First-principles data

compound, system, functional, remark, ν̃_harm [1/cm]
α-cristobalite SiO2(101) with 4.9 single silanols per nm², "band of the bend of NH bonded to Mo and N (the lower in wavenumber of 2 such; one mode per cell) at the reacting site after the step O-MoCl4* + N2H4 → O-MoCl3(NHNH2)* + HCl (earlier: MoCl5 binds at O-H and loses Cl as HCl), 1.6 nm² cell", rev-vdW-DF2, such values missed their lab check in r2SCAN+rVV10; the product may have lower forms, 722